{"formula": "AgCdGaTe3", "sg": "Cc", "xc": "r2SCAN+rVV10", "theoretical band gap [eV]": 0.42}
{"formula": "Sr2AuSb", "sg": "Fm-3m", "xc": "r²SCAN", "theoretical band gap [eV]": 0.85}
{"formula": "phosphorus pentaselenide", "sg": "Fdd2", "xc": "HSE06", "theoretical band gap [eV]": 2.56}
{"formula": "AcSb", "sg": "Fm-3m", "xc": "HSE06", "remark": "without spin-orbit coupling", "theoretical band gap [eV]": 0.10}
{"formula": "cubic calcium hexafluorozirconate", "sg": "Fm-3m", "xc": "r²SCAN", "theoretical band gap [eV]": 7.69}
{"formula": "andalusite-type Al2GeO5", "xc": "HSE06", "theoretical band gap [eV]": 5.70}
{"formula": "HfVO4", "sg": "P2/c", "xc": "r2SCAN+U", "theoretical band gap [eV]": 1.18}
{"formula": "barium hexafluorostannate", "sg": "R-3m", "xc": "HSE06", "theoretical band gap [eV]": 7.61}
{"formula": "SrAl2Sb2O7", "sg": "R32", "xc": "HSE06", "theoretical band gap [eV]": 4.38}
{"formula": "SrY2F8", "sg": "C2/m", "xc": "HSE06", "theoretical band gap [eV]": 9.86}
{"formula": "Zn2OSe", "sg": "I-42d", "xc": "HSE06", "theoretical band gap [eV]": 1.83}
{"formula": "AgAlSeS", "sg": "Pmm2", "xc": "HSE06", "theoretical band gap [eV]": 1.90}
{"formula": "CaGe(BO3)2", "sg": "R-3", "xc": "HSE06", "theoretical band gap [eV]": 6.70}
{"formula": "RbKS", "sg": "F-43m", "xc": "HSE06", "theoretical band gap [eV]": 3.13}
{"formula": "monoclinic yttrium oxide", "xc": "r²SCAN", "theoretical band gap [eV]": 4.59, "experiment": "Y2O3 (cubic, Ia-3): band gap = 5.6 eV"}
{"formula": "Rb2Ba2O3", "sg": "C2/m", "xc": "HSE06", "theoretical band gap [eV]": 2.04}
{"formula": "CaO3", "sg": "Aea2", "xc": "HSE06", "theoretical band gap [eV]": 4.68}
{"formula": "Rb2NaAu7", "sg": "Cmmm", "xc": "r²SCAN", "theoretical band gap [eV]": 0.00}
{"formula": "C6H6O8N4", "sg": "P21/c", "xc": "HSE06", "theoretical band gap [eV]": 5.93}
{"formula": "neodymium carbodiimide", "sg": "C2/m", "xc": "HSE06", "remark": "4f levels left out", "theoretical band gap [eV]": 3.57}
{"formula": "ZnBeGe2N4", "sg": "Pc", "xc": "DD-r2SCANH with spin-orbit coupling", "theoretical band gap [eV]": 4.54}
{"formula": "NaGd4S5", "sg": "I4/m", "xc": "r²SCAN", "theoretical band gap [eV]": 0.00}
{"formula": "RbRh5S8", "sg": "C2/m", "xc": "HSE06", "theoretical band gap [eV]": 1.55}
{"formula": "Cs2LiSb", "sg": "Cmcm", "xc": "HSE06", "theoretical band gap [eV]": 1.57}